Q: What does WC give for FeAg3 (Pm-3m, No. 221) (remark: not the ground state)?
A: The bulk modulus B0 is 121 GPa.